* tetragonal Mg2Ba2As2O (space group I4/mmm): r2SCAN meta-GGA hole mass (harmonic mean over directions) 0.519 m_e
* cubic AlCo7 (space group Fm-3m), -0.75% uniaxial strain parallel to [001]: r2SCAN meta-GGA (remark: without LO-TO splitting) highest zone-center phonon 380 cm-1
* orthorhombic Ga2InP2Sb (space group Imm2), -2.25% [010] uniaxial strain, lateral dimensions fixed: HSE06 hybrid DFT mean distance to the nearest neighbour 2.455 Å, shortest distance from Ga to its first shell of neighbours 2.401 Å, longest distance from Ga to its first shell of neighbours 2.576 Å
* tetragonal Zn2HgCdS4 (space group P-42m), shear strain of +1.8% between the [110] and [001] directions: HSE06 hybrid DFT computed band gap 1.97 eV